Simulation summary

Q: What does r2SCAN meta-GGA give for K$_{2}$O (space group Pnma, orthorhombic)?
A: The calculated band gap is 2.89 eV.

Q: What does HSE06+D3(BJ) give for CaSbS2Br (space group C2/m)?
A: The calculated band gap is 2.28 eV.